Calculated properties

| compound | space group | case | functional | result |
|---|---|---|---|---|
| orthorhombic beryllium silicon nitride(110) | No. 33 | outermost layer BeN, subsurface BeN and SiN, from the bulk band edges | r²SCAN | valence band maximum below the vacuum level 7.71 eV |
| Zr5Sb3 | Pnma | (001) surface, ending in 2 Sb over Zr | r²SCAN | workfunction 4.06 eV |
| SrAgGa(10-10) | No. 187 | outermost layer a half layer of Sr, subsurface Ag | r²SCAN | workfunction 2.52 eV |
| baddeleyite (zirconium oxide) | - | H–Ca defect pair (Hᵢ–Ca_Zr) | r²SCAN | Eb (isolated defects minus complex) for Ca_Zr²⁻ + Hᵢ¹⁺ ⇌ (Ca_Zr–Hᵢ)¹⁻ 0.74 eV; Eb (isolated defects minus complex) for Ca_Zr²⁻ + Hᵢ¹⁻ ⇌ (Ca_Zr–Hᵢ)³⁻ -0.17 eV |